Relaxed structures from a DFT study of interstitial H near the interface of HfO2/SiO2 on Si(001)

They can include metastable forms and reference structures, such as a clean host or a free molecule. Learned potentials proposed many of the starting structures, and made any amorphous part.

A periodic cell (H5Hf33O130Si122, charge -1), relaxed in r2SCAN:
290
Lattice="10.8885 0 0 0 10.8885 0 1.0762 -0.3654 37.9438" pbc="T T T"
O 2.954 2.65 0.24
O 8.379 7.998 0.204
Si 9.478 9.199 0.249
Si 4.109 3.8 0.322
Si 2.049 6.988 0.348
Si 7.286 6.816 0.427
Si 4.175 9.311 0.439
Si 1.765 1.565 0.512
Si 7.547 1.705 0.59
Si 9.203 3.506 0.664
Si 0.284 8.086 1.523
Si 5.737 2.716 1.69
Si 3.065 5.405 1.717
Si 5.711 8.067 1.694
Si 2.954 10.831 1.729
Si 8.524 10.822 1.733
Si 0.177 2.665 1.812
Si 8.34 5.3 1.866
Si 4.358 1.318 3.039
Si 9.834 6.737 3.003
Si 1.569 9.441 3.026
Si 7.071 9.473 3.037
Si 1.601 4.08 3.056
Si 4.387 6.738 3.12
Si 9.835 1.233 3.186
Si 6.955 4.035 3.214
Si 2.97 2.679 4.39
Si 0.261 5.417 4.437
Si 2.96 8.111 4.401
Si 8.448 8.098 4.378
Si 5.697 10.828 4.409
Si 8.401 2.635 4.456
Si 0.297 10.774 4.5
Si 5.663 5.406 4.558
Si 1.645 1.311 5.797
Si 7.039 1.287 5.801
Si 4.277 4.021 5.826
Si 9.777 4.03 5.784
Si 1.612 6.767 5.792
Si 7.093 6.774 5.813
Si 9.772 9.438 5.804
Si 4.324 9.476 5.778
Si 8.409 -0.069 7.139
Si 0.254 2.667 7.145
Si 5.676 2.663 7.142
Si 2.989 -0.042 7.169
Si 2.942 5.407 7.162
Si 8.429 5.387 7.17
Si 0.245 8.094 7.164
Si 5.7 8.128 7.153
Si 4.348 1.324 8.533
Si 9.756 1.305 8.494
Si 7.031 4.022 8.504
Si 1.591 4.055 8.514
Si 4.328 6.752 8.509
Si 9.776 6.751 8.543
Si 1.602 9.47 8.504
Si 7.061 9.489 8.521
Si 11.093 -0.079 9.844
Si 5.724 -0.027 9.88
Si 2.988 2.727 9.853
Si 8.377 2.652 9.862
Si 5.682 5.387 9.873
Si 11.124 5.389 9.899
Si 2.981 8.128 9.867
Si 8.401 8.12 9.891
Si 1.592 1.326 11.092
Si 9.705 4.034 11.209
Si 1.611 6.771 11.228
Si 7.017 6.763 11.236
Si 4.377 9.492 11.207
Si 7.053 1.31 11.3
Si 4.346 4.053 11.288
Si 9.736 9.484 11.28
Si 2.996 0.039 12.425
Si 11.082 2.606 12.443
Si 8.362 5.41 12.594
Si 2.99 5.469 12.615
Si 5.701 8.138 12.634
Si 11.138 8.123 12.595
Si 8.355 -0.087 12.706
Si 5.705 2.681 12.677
Si 1.546 3.998 13.715
Si 1.689 9.563 13.765
Si 9.801 1.283 13.942
Si 9.753 6.769 13.947
Si 4.303 1.272 13.957
Si 7.03 4.08 14.052
Si 4.269 6.889 14.051
Si 7.018 9.438 14.159
Si 2.638 2.483 15.079
Si 10.961 5.139 15.087
Si 0.574 0.145 15.176
Si 8.744 2.925 15.21
Si 3.296 8.739 15.248
Si 5.858 5.738 15.317
Si 5.119 10.358 15.261
Si 8.254 7.81 15.463
O 1.587 1.349 15.616
O 9.87 4.035 15.688
O 7.078 6.723 15.779
H 0.872 5.765 16.162
O 3.041 3.32 16.409
O 8.187 2.155 16.537
O 11.21 10.213 16.575
H 5.407 -0.105 16.661
O 5.071 5.415 16.706
O 2.511 8.634 16.716
O 8.925 8.102 16.936
Si 1.295 9.341 17.561
O 6.475 3.587 17.828
Si 7.839 2.73 18.015
Si 2.572 3.375 17.961
O 10.012 5.908 17.956
O 1.052 3.977 18.081
Si 5.294 4.657 18.111
Si 9.785 7.499 18.189
O 11.236 8.215 18.228
O 9.207 3.476 18.505
O 2.654 1.887 18.557
O 3.816 4.199 18.631
Si 10.483 4.504 18.648
O 1.954 10.255 18.716
O 7.369 1.552 18.987
O 5.922 5.591 19.267
Si 2.042 0.768 19.538
O 8.992 7.756 19.602
O 11.425 1.289 19.879
O 6.61 10.114 19.982
O 10.699 4.79 20.208
Si 7.485 0.579 20.263
O 9.088 0.302 20.396
Si 6.35 5.239 20.794
O 2.905 0.617 20.884
Si 10.342 1.074 21.039
O 7.793 4.578 21.054
Si 9.178 8.04 21.197
Hf 5.946 8.861 21.34
O 5.244 4.214 21.424
O 6.35 6.721 21.468
O 10.352 9.006 21.535
O 3.21 5.811 21.645
O 7.057 1.239 21.66
Hf 9.675 4.507 21.818
O 4.081 8.285 21.771
O 9.984 2.467 21.86
O 7.84 8.623 22.015
O 9.302 6.633 22.053
O 1.5 7.741 22.145
O 2.824 3.192 22.152
Si 3.85 4.424 22.186
O 10.973 0.328 22.33
Si 2.975 7.25 22.335
O 5.325 10.356 22.581
Hf 3.13 1.094 22.798
O 11.25 4.856 23.111
Hf 0.654 9.297 23.107
Hf 7.548 6.711 23.298
O 2.546 10.008 23.276
Hf 6.54 0.913 23.555
O 4.878 2.04 23.581
O 1.548 1.863 23.703
O 3.793 4.668 23.837
O 6.422 5.093 23.787
O 8.815 4.938 23.909
Hf 10.391 1.591 23.958
O 8.368 2.054 23.991
O 3.324 7.289 24.009
O 5.837 7.716 23.956
Hf 4.391 9.277 24.142
Hf 1.797 3.883 24.158
O 11.428 7.914 24.643
O 10.598 -0.228 24.731
Hf 10.393 6.125 24.672
O 8.688 7.557 24.72
O 6.161 10.229 24.904
O 3.672 0.417 25.032
Hf 7.456 3.691 24.987
Hf 4.997 6.013 24.956
O 10.963 3.119 25.23
O 1.336 5.558 25.413
O 6.544 1.758 25.543
Hf 4.504 2.294 25.72
O 2.672 3.082 25.882
O 5.543 4.101 25.897
Hf 2.113 7.383 25.999
O 3.683 8.839 26.023
O 6.638 6.384 26.266
O 3.714 6.092 26.485
O 9.739 6.099 26.519
O 8.527 9.889 26.472
Hf 8.25 7.703 26.728
Hf 6.756 -0.135 26.782
O 1.402 0.834 26.833
O 1.27 9.205 26.84
Hf 10.454 10.469 26.794
O 7.952 3.875 26.863
Hf 2.974 10.553 26.889
O 9.863 1.512 27.046
Hf 0.894 2.78 27.151
O 4.644 0.981 27.338
O 6.458 8.916 27.567
Hf 6.478 5.031 27.872
O 9.968 8.118 27.881
O 1.87 6.946 28.035
O 10.367 4.01 28.066
O 7.21 1.243 28.199
O 2.2 3.858 28.316
Hf 8.837 2.629 28.367
O 4.846 3.778 28.411
O 8.006 6.328 28.442
Hf 3.345 5.529 28.485
Hf 9.96 5.986 28.65
O 5.179 6.485 28.822
O 2.772 9.78 28.839
Hf 0.833 8.639 28.943
O 10.586 10.422 28.875
Hf 5.537 1.999 29.21
O 0.874 1.951 29.31
O 7.223 3.577 29.348
Hf 5.723 8.42 29.399
O 5.354 10.57 29.67
O 3.655 1.591 29.887
O 11.015 7.121 30.049
O 9.239 1.997 30.242
Hf 2.273 3.05 30.21
O 9.527 4.911 30.385
O 2.859 5.181 30.378
O 7.32 8.274 30.4
Hf 3.549 10.441 30.532
Hf 10.847 0.601 30.57
O 4.365 8.547 30.907
O 0.967 9.488 30.856
O 5.732 2.608 31.233
Hf 7.848 3.353 31.403
O 1.867 0.972 31.635
O 11.76 3.807 31.563
Si 10.37 4.689 31.751
O 6.871 5.063 31.886
Si 7.67 8.49 31.964
O 3.371 3.462 32.126
Hf 11.138 8.001 32.1
O 9.811 0.129 32.211
O 9.159 7.99 32.188
O 2.345 7.276 32.257
O 7.384 10.029 32.345
Hf 2.312 5.251 32.425
Si 4.734 2.697 32.524
O 11.128 5.939 32.48
O 7.724 1.764 32.611
O 9.272 3.982 32.654
O 3.151 9.912 32.701
O 6.519 7.657 32.828
Si 8.36 0.328 32.9
O 4.194 1.197 32.876
Si 2.687 0.551 33.006
Hf 4.018 7.986 32.969
O 4.722 6.043 33.05
Si 6.376 5.989 33.074
H 10.739 2.754 33.693
O 5.401 3.358 33.865
O 11.212 8.728 33.95
O 1.907 0.849 34.359
O 2.336 5.25 34.389
O 7.319 5.729 34.407
O 8.36 0.123 34.529
O 3.37 7.668 34.834
Si 10.34 3.238 34.999
O 9.85 4.792 35.204
O 9.316 7.353 35.2
Si 5.225 2.793 35.398
Si 8.635 5.887 35.375
Si 2.433 6.473 35.438
Si 10.757 8.117 35.361
O 6.365 1.634 35.514
O 3.646 2.399 35.467
O 9.009 2.458 35.531
Si 7.952 1.236 35.617
Si 2.145 1.802 35.66
O 11.784 2.834 35.773
O 11.846 7.018 35.828
O 10.734 9.209 36.605
O 5.508 3.782 36.677
O 8.036 5.802 36.907
O 2.924 5.859 36.873
O 2.197 0.854 36.986
O 8.157 0.653 37.115
H 5.868 9.564 37.181
H 10.618 3.816 37.353
O 4.136 7.847 37.904

A periodic cell (H5Hf33O130Si122, charge +1), relaxed in r2SCAN:
290
Lattice="10.8885 0 0 0 10.8885 0 1.0762 -0.3654 37.9438" pbc="T T T"
O 2.865 2.719 0.115
O 8.346 8.08 0.137
Si 4.04 3.848 0.274
Si 9.487 9.235 0.284
Si 1.604 1.724 0.413
Si 1.994 7.059 0.399
Si 4.105 9.372 0.399
Si 7.212 6.963 0.501
Si 7.524 1.801 0.569
Si 9.195 3.575 0.616
Si 2.836 0.04 1.602
Si 5.681 2.777 1.646
Si 0.253 8.145 1.585
Si 8.494 0.01 1.701
Si 3.033 5.454 1.706
Si 5.642 8.194 1.73
Si 8.318 5.381 1.802
Si 0.119 2.758 1.852
Si 4.28 1.37 2.967
Si 9.787 6.783 3.017
Si 1.548 9.539 3.014
Si 7.045 9.566 3.04
Si 1.572 4.153 3.07
Si 4.351 6.798 3.115
Si 9.796 1.285 3.186
Si 6.931 4.097 3.157
Si 5.64 0.023 4.378
Si 2.94 2.732 4.372
Si 8.358 2.698 4.433
Si 0.227 5.48 4.447
Si 2.927 8.183 4.386
Si 8.408 8.164 4.375
Si 5.65 5.464 4.529
Si 0.264 10.838 4.5
Si 1.617 1.373 5.79
Si 6.99 1.358 5.779
Si 4.259 4.076 5.799
Si 9.741 4.082 5.774
Si 1.579 6.842 5.784
Si 7.061 6.832 5.805
Si 4.297 9.538 5.762
Si 9.742 9.495 5.798
Si 8.369 -0.006 7.115
Si 0.222 2.725 7.136
Si 5.646 2.726 7.136
Si 2.919 5.467 7.136
Si 5.67 8.187 7.141
Si 2.961 0.014 7.158
Si 8.4 5.444 7.161
Si 0.214 8.155 7.164
Si 4.323 1.377 8.523
Si 9.724 1.357 8.479
Si 1.569 4.113 8.495
Si 7.006 4.079 8.498
Si 4.302 6.805 8.495
Si 9.751 6.803 8.537
Si 1.578 9.526 8.5
Si 7.035 9.544 8.507
Si 11.065 -0.025 9.832
Si 2.963 2.781 9.838
Si 5.701 0.023 9.871
Si 8.354 2.705 9.854
Si 5.657 5.443 9.864
Si 11.105 5.441 9.887
Si 2.958 8.177 9.859
Si 8.376 8.174 9.88
Si 1.57 1.378 11.076
Si 9.69 4.082 11.198
Si 1.591 6.819 11.222
Si 6.997 6.814 11.227
Si 4.36 9.534 11.201
Si 7.034 1.357 11.29
Si 4.324 4.102 11.276
Si 9.713 9.534 11.271
Si 2.975 0.084 12.408
Si 11.067 2.654 12.434
Si 2.971 5.513 12.608
Si 8.347 5.461 12.581
Si 5.687 8.181 12.635
Si 11.117 8.172 12.586
Si 8.336 -0.04 12.701
Si 5.684 2.726 12.663
Si 1.534 4.039 13.713
Si 1.675 9.607 13.754
Si 4.287 1.31 13.939
Si 9.793 1.324 13.932
Si 9.74 6.815 13.941
Si 7.02 4.121 14.034
Si 4.258 6.918 14.05
Si 7.006 9.482 14.161
Si 2.628 2.517 15.069
Si 10.947 5.182 15.079
Si 0.564 0.185 15.172
Si 8.737 2.97 15.191
Si 3.284 8.77 15.23
Si 5.855 5.767 15.313
Si 5.099 10.399 15.252
Si 8.244 7.847 15.466
O 1.574 1.391 15.621
O 9.854 4.082 15.689
O 7.064 6.764 15.774
H 0.853 5.808 16.159
O 3.058 3.344 16.402
O 8.18 2.192 16.518
O 11.201 10.246 16.571
H 5.375 -0.057 16.652
O 5.107 5.414 16.72
O 2.491 8.645 16.696
O 8.91 8.109 16.955
Si 1.285 9.359 17.54
Si 2.59 3.392 17.95
O 6.471 3.558 17.895
Si 7.856 2.727 18.009
O 10.026 5.92 17.982
O 1.064 3.981 18.077
Si 5.307 4.656 18.121
Si 9.786 7.51 18.192
O 11.224 8.248 18.237
O 9.218 3.481 18.512
O 2.683 1.904 18.554
O 3.821 4.219 18.64
Si 10.498 4.503 18.637
O 1.966 10.262 18.7
O 7.445 1.513 18.97
O 5.94 5.583 19.293
Si 2.069 0.772 19.509
O 9.003 7.742 19.629
O 0.568 1.299 19.876
O 6.669 10.082 19.98
O 10.723 4.763 20.211
Si 7.534 0.557 20.25
O 9.13 0.268 20.439
Si 6.377 5.196 20.803
O 2.931 0.602 20.865
Si 10.395 1.049 21.04
O 7.823 4.55 21.09
Si 9.193 8 21.22
Hf 5.995 8.808 21.297
O 5.279 4.161 21.439
O 6.365 6.668 21.513
O 7.079 1.222 21.645
O 10.353 8.972 21.592
O 3.25 5.771 21.665
Hf 9.716 4.481 21.811
O 10.03 2.431 21.892
O 4.145 8.247 21.904
O 7.847 8.573 22.047
O 9.325 6.594 22.085
O 1.544 7.711 22.149
O 2.836 3.161 22.166
Si 3.883 4.376 22.189
O 11.06 0.301 22.322
Si 3.006 7.196 22.371
O 5.399 10.282 22.57
Hf 3.134 1.05 22.771
O 11.284 4.831 23.143
Hf 0.689 9.252 23.114
Hf 7.572 6.641 23.32
O 2.583 9.974 23.286
Hf 6.573 0.861 23.523
O 4.892 1.965 23.573
O 1.586 1.832 23.739
O 6.461 5.015 23.828
Hf 10.429 1.561 23.933
O 3.836 4.607 23.851
O 8.402 1.997 24.004
O 8.851 4.877 23.952
O 3.333 7.213 24.05
O 5.872 7.619 24.046
Hf 4.436 9.2 24.111
Hf 1.838 3.845 24.165
Hf 10.421 6.05 24.719
O 11.452 7.848 24.657
O 10.626 10.624 24.721
O 8.715 7.464 24.782
O 6.21 10.158 24.89
Hf 7.5 3.619 25.008
Hf 5.03 5.935 24.982
O 3.707 0.353 25.063
O 10.987 3.089 25.251
O 6.571 1.685 25.541
O 1.366 5.496 25.465
Hf 4.531 2.216 25.701
O 2.706 3.031 25.901
O 5.581 4.026 25.945
Hf 2.144 7.334 25.997
O 3.704 8.787 26.022
O 6.683 6.296 26.334
O 3.748 6.037 26.511
O 8.6 9.781 26.515
O 9.775 6.011 26.602
Hf 6.82 -0.227 26.742
Hf 8.288 7.6 26.769
Hf 10.518 10.443 26.766
O 1.448 0.794 26.852
O 7.984 3.775 26.908
O 1.271 9.138 26.864
Hf 3.019 10.493 26.89
O 9.915 1.47 27.029
Hf 0.928 2.735 27.137
O 4.679 0.919 27.353
O 6.493 8.842 27.568
Hf 6.494 4.934 27.887
O 9.966 7.952 28.021
O 1.92 6.912 28.066
O 7.252 1.146 28.19
O 10.376 3.93 28.204
O 2.221 3.814 28.32
Hf 8.862 2.512 28.362
O 4.883 3.7 28.475
Hf 3.369 5.492 28.479
O 8.014 6.181 28.554
Hf 9.945 5.873 28.73
O 5.206 6.419 28.855
O 2.771 9.721 28.862
O 10.61 10.346 28.863
Hf 0.827 8.53 28.956
Hf 5.579 1.894 29.186
O 0.91 1.884 29.346
O 7.279 3.479 29.398
Hf 5.762 8.354 29.388
O 5.387 10.495 29.668
O 3.709 1.516 29.89
O 11.051 6.959 30.125
Hf 2.344 2.981 30.183
O 9.262 1.897 30.267
O 2.885 5.142 30.381
O 7.368 8.235 30.392
Hf 3.579 10.383 30.514
Hf 10.879 0.509 30.562
O 9.52 4.675 30.762
O 4.402 8.489 30.919
O 0.925 9.376 30.874
O 5.841 2.493 31.235
Hf 7.906 3.258 31.371
O 1.924 0.872 31.598
O 1.048 3.706 31.654
Si 10.568 4.516 31.968
Si 7.699 8.428 31.958
O 3.501 3.398 32.054
O 7.036 4.941 32.057
Hf 11.15 7.876 32.087
O 9.164 7.868 32.225
O 9.874 0.094 32.263
O 2.378 7.223 32.252
Hf 2.509 5.19 32.419
O 7.449 9.968 32.364
Si 4.82 2.601 32.505
O 7.815 1.736 32.629
O 11.232 5.828 32.638
O 3.173 9.849 32.713
O 6.498 7.599 32.78
Si 8.413 0.276 32.922
O 4.232 1.126 32.884
Hf 4.031 7.982 32.928
Si 2.715 0.493 32.989
O 4.702 5.973 32.975
O 9.765 3.623 33.099
Si 6.355 5.945 33.083
O 5.425 3.319 33.84
O 11.205 8.722 33.929
O 1.887 0.799 34.307
O 2.445 5.155 34.422
O 7.185 5.8 34.495
O 8.318 0.134 34.555
Si 9.986 3.46 34.743
O 3.302 7.657 34.825
O 11.501 2.906 35.096
O 9.193 7.495 35.235
O 3.476 2.537 35.325
O 8.744 2.615 35.291
O 9.72 4.995 35.293
Si 10.661 8.197 35.317
Si 5.103 2.803 35.37
Si 2.485 6.407 35.407
O 6.199 1.584 35.52
Si 1.949 1.955 35.451
H 11.088 5.972 35.51
Si 8.44 6.067 35.478
Si 7.815 1.291 35.566
O 11.657 6.792 35.575
O 5.421 3.821 36.607
O 10.902 9.14 36.609
O 1.856 1.258 36.907
O 2.73 5.937 36.922
O 8.18 0.809 37.05
O 7.856 5.975 36.976
H 5.822 9.574 37.124
H 10.745 3.628 37.223
O 4.106 7.859 37.855

A periodic cell (H5Hf33O130Si122, charge +1), relaxed in r2SCAN:
290
Lattice="10.8885 0 0 0 10.8885 0 1.0762 -0.3654 37.9438" pbc="T T T"
O 2.852 2.74 0.111
O 8.321 8.111 0.16
Si 4.037 3.86 0.286
Si 9.447 9.283 0.257
Si 1.604 1.736 0.431
Si 1.999 7.065 0.42
Si 4.102 9.391 0.413
Si 7.2 6.977 0.489
Si 7.509 1.798 0.573
Si 9.179 3.578 0.604
Si 2.834 0.055 1.617
Si 0.231 8.169 1.55
Si 8.48 0.024 1.72
Si 5.673 2.786 1.65
Si 3.034 5.463 1.727
Si 5.635 8.202 1.736
Si 8.309 5.393 1.788
Si 0.104 2.772 1.85
Si 4.273 1.386 2.979
Si 9.779 6.803 2.998
Si 1.53 9.544 3.004
Si 7.03 9.577 3.049
Si 1.56 4.163 3.074
Si 4.348 6.813 3.128
Si 9.787 1.301 3.193
Si 6.928 4.112 3.154
Si 5.629 0.035 4.386
Si 2.929 2.746 4.379
Si 8.35 2.714 4.437
Si 0.213 5.5 4.44
Si 2.913 8.197 4.386
Si 8.401 8.174 4.371
Si 0.258 -0.04 4.498
Si 5.649 5.474 4.533
Si 1.608 1.381 5.793
Si 6.983 1.372 5.782
Si 4.252 4.09 5.801
Si 9.733 4.099 5.774
Si 7.058 6.843 5.807
Si 1.569 6.854 5.782
Si 9.734 9.506 5.795
Si 4.285 9.551 5.765
Si 8.362 0.005 7.114
Si 0.214 2.738 7.133
Si 5.638 2.738 7.138
Si 2.911 5.48 7.135
Si 5.661 8.199 7.139
Si 2.952 0.026 7.162
Si 8.393 5.457 7.165
Si 0.206 8.168 7.163
Si 4.316 1.388 8.525
Si 9.717 1.369 8.478
Si 1.563 4.124 8.493
Si 6.999 4.091 8.499
Si 4.294 6.817 8.494
Si 9.745 6.816 8.538
Si 1.57 9.536 8.501
Si 7.028 9.555 8.505
Si 11.056 -0.013 9.832
Si 2.956 2.793 9.838
Si 5.695 0.033 9.871
Si 8.347 2.715 9.853
Si 5.649 5.454 9.864
Si 11.099 5.452 9.887
Si 2.95 8.188 9.859
Si 8.368 8.186 9.88
Si 1.564 1.388 11.075
Si 9.684 4.093 11.197
Si 1.585 6.829 11.222
Si 6.99 6.825 11.226
Si 4.354 9.544 11.2
Si 7.028 1.367 11.29
Si 4.318 4.112 11.276
Si 9.706 9.545 11.271
Si 2.968 0.094 12.407
Si 11.061 2.664 12.433
Si 2.965 5.522 12.608
Si 8.341 5.47 12.579
Si 5.68 8.191 12.635
Si 11.11 8.183 12.585
Si 8.329 -0.03 12.702
Si 5.678 2.736 12.662
Si 1.528 4.048 13.713
Si 1.67 9.616 13.753
Si 4.281 1.318 13.937
Si 9.788 1.333 13.931
Si 9.734 6.824 13.94
Si 7.015 4.129 14.032
Si 4.253 6.927 14.05
Si 7 9.492 14.162
Si 2.623 2.524 15.067
Si 10.94 5.19 15.079
Si 0.56 0.194 15.172
Si 8.733 2.979 15.189
Si 3.279 8.778 15.227
Si 5.851 5.775 15.311
Si 5.093 10.407 15.251
Si 8.238 7.855 15.464
O 1.569 1.4 15.625
O 9.848 4.091 15.692
O 7.058 6.773 15.777
H 0.846 5.817 16.159
O 3.058 3.35 16.401
O 8.176 2.198 16.516
O 11.196 10.254 16.572
H 5.367 -0.048 16.652
O 5.105 5.418 16.719
O 2.486 8.65 16.694
O 8.906 8.114 16.955
Si 1.281 9.364 17.537
Si 2.589 3.396 17.946
O 6.468 3.561 17.9
Si 7.854 2.73 18.006
O 10.023 5.924 17.983
O 1.063 3.984 18.075
Si 5.304 4.66 18.119
Si 9.783 7.515 18.189
O 11.22 8.254 18.238
O 9.216 3.484 18.513
O 2.684 1.909 18.553
O 3.819 4.224 18.64
Si 10.496 4.506 18.632
O 1.963 10.265 18.699
O 7.447 1.516 18.969
O 5.938 5.588 19.292
Si 2.069 0.776 19.504
O 9.001 7.744 19.629
O 0.569 1.304 19.875
O 6.672 10.083 19.978
Si 7.537 0.559 20.247
O 10.724 4.764 20.208
O 9.132 0.268 20.439
Si 6.376 5.196 20.799
O 2.931 0.604 20.861
Si 10.397 1.049 21.038
O 7.824 4.552 21.091
Si 9.194 8 21.218
Hf 5.997 8.806 21.291
O 5.278 4.16 21.435
O 6.364 6.666 21.513
O 7.079 1.222 21.643
O 10.351 8.974 21.592
O 3.249 5.771 21.659
Hf 9.718 4.48 21.806
O 10.03 2.429 21.893
O 4.147 8.247 21.901
O 7.847 8.57 22.047
O 9.329 6.594 22.084
O 1.544 7.713 22.143
O 2.834 3.16 22.163
Si 3.881 4.376 22.182
O 11.065 0.302 22.319
Si 3.007 7.197 22.364
O 5.401 10.279 22.566
Hf 3.133 1.05 22.765
O 11.285 4.828 23.141
Hf 0.69 9.252 23.11
Hf 7.576 6.637 23.314
O 2.585 9.974 23.284
Hf 6.572 0.859 23.518
O 4.891 1.961 23.572
O 1.589 1.831 23.741
O 3.837 4.606 23.844
O 6.464 5.009 23.822
Hf 10.431 1.558 23.93
O 8.404 1.993 24.005
O 8.853 4.872 23.95
O 3.333 7.213 24.044
O 5.875 7.615 24.044
Hf 4.438 9.198 24.107
Hf 1.841 3.845 24.161
Hf 10.419 6.044 24.718
O 11.45 7.845 24.651
O 10.628 10.623 24.721
O 8.715 7.457 24.781
O 6.214 10.154 24.884
Hf 7.503 3.614 25.006
Hf 5.038 5.931 24.971
O 3.71 0.348 25.065
O 10.987 3.087 25.25
O 6.571 1.679 25.54
O 1.366 5.495 25.462
Hf 4.532 2.209 25.701
O 2.707 3.032 25.903
O 5.582 4.021 25.942
Hf 2.14 7.339 25.984
O 3.707 8.782 26.02
O 6.687 6.285 26.332
O 3.745 6.031 26.491
O 8.605 9.774 26.515
O 9.776 6.003 26.602
Hf 6.825 -0.233 26.735
Hf 8.291 7.59 26.769
Hf 10.522 10.437 26.767
O 1.451 0.79 26.852
O 7.987 3.763 26.909
O 1.271 9.133 26.86
Hf 3.021 10.487 26.889
O 9.921 1.466 27.032
Hf 0.924 2.729 27.129
O 4.678 0.916 27.355
O 6.49 8.835 27.554
Hf 6.503 4.921 27.886
O 9.966 7.942 28.023
O 1.928 6.909 28.053
O 7.255 1.137 28.19
O 10.38 3.92 28.207
O 2.218 3.806 28.326
Hf 8.866 2.503 28.368
Hf 3.373 5.484 28.43
O 4.884 3.689 28.475
O 8.014 6.17 28.554
Hf 9.947 5.865 28.738
O 5.198 6.407 28.837
O 2.766 9.714 28.86
O 10.61 10.336 28.865
Hf 0.825 8.516 28.963
Hf 5.587 1.883 29.19
O 0.916 1.865 29.355
O 7.285 3.469 29.404
Hf 5.748 8.344 29.369
O 5.385 10.487 29.662
O 3.716 1.505 29.899
O 11.06 6.944 30.12
Hf 2.345 2.956 30.172
O 9.268 1.888 30.271
O 2.886 5.179 30.36
O 7.349 8.207 30.372
Hf 3.578 10.369 30.511
Hf 10.875 0.486 30.572
O 9.53 4.671 30.767
O 4.393 8.477 30.901
O 0.919 9.366 30.882
O 5.848 2.484 31.239
Hf 7.92 3.243 31.382
O 1.925 0.866 31.606
O 1.081 3.724 31.636
Si 7.676 8.401 31.94
O 3.518 3.422 32.047
Si 10.591 4.516 31.963
O 7.031 4.92 32.069
Hf 11.127 7.888 32.127
O 9.135 7.831 32.205
O 9.851 0.057 32.253
Hf 2.557 5.251 32.309
O 2.394 7.257 32.278
O 7.423 9.945 32.331
Si 4.829 2.615 32.508
O 7.821 1.715 32.633
O 11.273 5.826 32.624
O 3.207 9.859 32.717
O 6.451 7.579 32.752
Si 8.39 0.239 32.919
O 4.228 1.152 32.905
Hf 4.079 7.999 32.934
Si 2.725 0.495 32.993
O 4.67 5.938 32.953
O 9.808 3.592 33.081
Si 6.338 5.92 33.094
O 5.433 3.337 33.843
O 11.157 8.741 33.92
O 1.887 0.798 34.31
O 8.265 0.059 34.544
O 2.376 5.214 34.502
O 7.158 5.831 34.502
Si 10.001 3.46 34.737
O 3.415 7.62 34.808
H 1.776 4.527 34.855
O 11.606 3.015 35.071
O 9.22 7.479 35.223
O 8.872 2.47 35.268
O 3.491 2.554 35.319
O 9.623 4.931 35.275
Si 5.133 2.811 35.377
Si 10.697 8.185 35.356
O 6.232 1.599 35.504
Si 1.98 1.94 35.462
Si 8.454 6.071 35.474
Si 2.421 6.576 35.518
Si 7.838 1.235 35.565
O 11.785 7.029 35.725
O 5.434 3.821 36.616
O 10.765 9.258 36.594
O 1.864 1.254 36.911
O 2.823 5.922 36.932
O 7.843 5.999 36.969
O 8.158 0.775 37.065
H 5.814 9.591 37.134
H 10.729 3.623 37.208
O 4.089 7.889 37.876
